{"compound": "GeSi₃C₃Sn(010) slab", "space_group": "Cm, no. 8", "system": "film thickness 10.3 Å", "method": "DFT-PBEsol", "mean distance to the nearest neighbour [Å]": 1.958, "distance between the film's outermost nuclei [Å]": 9.237, "shortest distance between two atoms [Å]": 1.788}
{"compound": "Pb3I5Cl", "system": "sheet", "method": "DFT-PBEsol", "mean distance to the nearest neighbour [Å]": 3.070, "height between the outermost atoms [Å]": 3.765, "lattice constant a [Å]": 7.786, "mean distance from I to its 3 nearest neighbours [Å]": 3.214, "mean distance from Cl to its 3 nearest neighbours [Å]": 2.898}
{"compound": "PbZrPBr", "space_group": "Pmn2₁, no. 31", "system": "two-dimensional (2D) nanosheet, 2 ML", "method": "PBE+D3(BJ)", "mean distance to the nearest neighbour [Å]": 2.659, "height between the outermost atoms [Å]": 16.61, "mean spacing of the layers [Å]": 9.103}
{"compound": "InGa4P5", "space_group": "Cm", "system": "(010) surface, 5.8 Å film", "method": "DFT-r2SCAN", "mean distance to the nearest neighbour [Å]": 2.352, "distance between the film's outermost nuclei [Å]": 4.510, "shortest distance between two atoms [Å]": 2.310}
{"compound": "PdTiSi₂(100) slab", "space_group": "Pmn2₁, no. 31", "system": "film thickness 5.9 Å", "method": "DFT-PBEsol", "mean distance to the nearest neighbour [Å]": 2.487, "distance between the film's outermost nuclei [Å]": 4.143, "shortest distance between two atoms [Å]": 2.434}
{"compound": "TaAs₂(100) slab", "space_group": "C2/m, no. 12", "system": "film thickness 4.1 Å", "method": "DFT-PBEsol", "mean distance to the nearest neighbour [Å]": 2.590, "distance between the film's outermost nuclei [Å]": 3.323, "shortest distance between two atoms [Å]": 2.540}
{"compound": "CuAgS(100) slab", "space_group": "Cmcm, no. 63", "system": "film thickness 7.8 Å", "method": "DFT-PBEsol", "mean distance to the nearest neighbour [Å]": 2.254, "distance between the film's outermost nuclei [Å]": 6.601, "shortest distance between two atoms [Å]": 2.138}
{"compound": "Hg3Zn2Se2Te3", "space_group": "R3m", "system": "(11-20) surface, 4.5 Å film", "method": "DFT-PBE", "mean distance to the nearest neighbour [Å]": 2.595, "distance between the film's outermost nuclei [Å]": 3.051, "shortest distance between two atoms [Å]": 2.409}
{"compound": "Pb3S2Se", "space_group": "P-3m1", "system": "(11-20) surface, 8.4 Å film", "method": "DFT-PBEsol", "mean distance to the nearest neighbour [Å]": 2.747, "distance between the film's outermost nuclei [Å]": 6.334, "shortest distance between two atoms [Å]": 2.719}
{"compound": "α-PbO2-type GeO₂(010) slab", "space_group": "Pbcn, no. 60", "system": "film thickness 8.1 Å", "method": "DFT-PBE", "mean distance to the nearest neighbour [Å]": 1.843, "distance between the film's outermost nuclei [Å]": 7.146, "shortest distance between two atoms [Å]": 1.808}
{"compound": "Pb₆SeTe₅(101̄0) slab", "space_group": "P3̄m1, no. 164", "system": "film thickness 11.7 Å", "method": "DFT-r2SCAN", "mean distance to the nearest neighbour [Å]": 3.053, "distance between the film's outermost nuclei [Å]": 10.73, "shortest distance between two atoms [Å]": 2.890}
{"compound": "B27 TiSi(100) slab", "system": "film thickness 6.5 Å", "method": "DFT-r2SCAN", "mean distance to the nearest neighbour [Å]": 2.436, "distance between the film's outermost nuclei [Å]": 4.819, "shortest distance between two atoms [Å]": 2.365}
{"compound": "Li3Cl2I", "space_group": "I4/mmm", "system": "(110) surface, 5.5 Å film", "method": "DFT-r2SCAN", "remark": "doubtful", "mean distance to the nearest neighbour [Å]": 2.499, "shortest distance between two atoms [Å]": 2.353}
{"compound": "corundum-type In₂O₃(0001) slab", "space_group": "R3̄c, no. 167", "system": "film thickness 7.4 Å", "method": "DFT-PBE", "mean distance to the nearest neighbour [Å]": 2.083, "distance between the film's outermost nuclei [Å]": 4.954, "shortest distance between two atoms [Å]": 2.003}
{"compound": "MgCdZn2O4", "space_group": "P3m1", "system": "(11-20) surface, 5.0 Å film", "method": "DFT-PBE", "mean distance to the nearest neighbour [Å]": 1.949, "distance between the film's outermost nuclei [Å]": 3.716, "shortest distance between two atoms [Å]": 1.870}
{"compound": "InGaS2", "system": "sheet", "method": "DFT-PBE", "mean distance to the nearest neighbour [Å]": 2.407, "height between the outermost atoms [Å]": 4.982, "lattice constant a [Å]": 3.757, "lattice constant b [Å]": 6.540, "mean distance from Ga to its 4 nearest neighbours [Å]": 2.443, "mean distance from In to its 4 nearest neighbours [Å]": 2.573}
{"compound": "Al₃NiPt(112̄0) slab", "space_group": "P3m1, no. 156", "system": "film thickness 6.2 Å", "method": "DFT-PBE", "mean distance to the nearest neighbour [Å]": 2.468, "distance between the film's outermost nuclei [Å]": 4.247, "shortest distance between two atoms [Å]": 2.404}
{"compound": "CuSbS2", "space_group": "Pmn21", "system": "(100) surface, 7.7 Å film", "method": "DFT-PBEsol", "mean distance to the nearest neighbour [Å]": 2.368, "distance between the film's outermost nuclei [Å]": 6.432, "shortest distance between two atoms [Å]": 2.197}
{"compound": "In(001) slab", "space_group": "Im3̄m, no. 229", "system": "film thickness 9.3 Å", "method": "DFT-r2SCAN", "mean distance to the nearest neighbour [Å]": 3.199, "distance between the film's outermost nuclei [Å]": 7.150, "shortest distance between two atoms [Å]": 3.174}
{"compound": "orthorhombic NiGe", "space_group": "Pnma", "system": "(010) surface, 6.9 Å film", "method": "DFT-r2SCAN", "mean distance to the nearest neighbour [Å]": 2.317, "distance between the film's outermost nuclei [Å]": 5.184, "shortest distance between two atoms [Å]": 2.307}
{"compound": "Si₂CGe(100) slab", "space_group": "Pmn2₁, no. 31", "system": "film thickness 5.1 Å", "method": "DFT-PBEsol", "mean distance to the nearest neighbour [Å]": 1.997, "distance between the film's outermost nuclei [Å]": 4.674, "shortest distance between two atoms [Å]": 1.822}
{"compound": "In4GaAs4Sb", "space_group": "R3m", "system": "(11-20) surface, 8.6 Å film", "method": "DFT-PBEsol", "mean distance to the nearest neighbour [Å]": 2.588, "distance between the film's outermost nuclei [Å]": 7.109, "shortest distance between two atoms [Å]": 2.426}
{"compound": "ordered Cd₀.₅Zn₀.₅Te(110) slab", "space_group": "I4̄2d, no. 122", "system": "film thickness 8.9 Å", "method": "DFT-PBEsol", "mean distance to the nearest neighbour [Å]": 2.641, "distance between the film's outermost nuclei [Å]": 7.330, "shortest distance between two atoms [Å]": 2.576}
{"compound": "TiMo2", "space_group": "Fmmm", "system": "(010) surface, 4.6 Å film", "method": "DFT-PBE", "mean distance to the nearest neighbour [Å]": 2.562, "distance between the film's outermost nuclei [Å]": 2.320, "shortest distance between two atoms [Å]": 2.501}
{"compound": "NiFe", "space_group": "C2/m", "system": "(100) surface, 4.1 Å film", "method": "DFT-PBE", "mean distance to the nearest neighbour [Å]": 2.424, "distance between the film's outermost nuclei [Å]": 2.025, "shortest distance between two atoms [Å]": 2.417}
{"compound": "ZrTe2", "space_group": "P-3m1", "system": "sheet, 2 layers", "method": "PBE+D3(BJ)", "mean distance to the nearest neighbour [Å]": 2.886, "height between the outermost atoms [Å]": 10.25, "mean spacing of the layers [Å]": 6.582}
{"compound": "L12 PdNi3", "space_group": "Pm-3m", "system": "(111) surface, 8.4 Å film", "method": "DFT-PBE", "mean distance to the nearest neighbour [Å]": 2.525, "distance between the film's outermost nuclei [Å]": 6.440, "shortest distance between two atoms [Å]": 2.509}
{"compound": "ordered In₀.₅Ga₀.₂₅Al₀.₂₅P(112̄0) slab", "space_group": "P3m1, no. 156", "system": "film thickness 8.1 Å", "method": "DFT-PBE", "mean distance to the nearest neighbour [Å]": 2.418, "distance between the film's outermost nuclei [Å]": 6.855, "shortest distance between two atoms [Å]": 2.308}
{"compound": "AlGa₂N₃(010) slab", "space_group": "Imm2, no. 44", "system": "film thickness 18.9 Å", "method": "DFT-PBEsol", "mean distance to the nearest neighbour [Å]": 1.896, "distance between the film's outermost nuclei [Å]": 17.30, "shortest distance between two atoms [Å]": 1.838}
{"compound": "Zn5S2Se2Te", "space_group": "R3m", "system": "(11-20) surface, 8.1 Å film", "method": "DFT-PBE", "mean distance to the nearest neighbour [Å]": 2.374, "distance between the film's outermost nuclei [Å]": 7.101, "shortest distance between two atoms [Å]": 2.278}
{"compound": "BiNa₃O₄(100) slab", "space_group": "I4̄2m, no. 121", "system": "film thickness 7.9 Å", "method": "DFT-r2SCAN", "mean distance to the nearest neighbour [Å]": 2.080, "distance between the film's outermost nuclei [Å]": 7.246, "shortest distance between two atoms [Å]": 1.979}
{"compound": "ordered PtSe₀.₇₅S₀.₂₅Te", "system": "two-dimensional (2D) nanosheet", "method": "DFT-r2SCAN", "mean distance to the nearest neighbour [Å]": 2.558, "height between the outermost atoms [Å]": 2.749, "lattice constant a [Å]": 7.657, "mean distance from Se to its 3 nearest neighbours [Å]": 2.579, "mean distance from S to its 3 nearest neighbours [Å]": 2.479}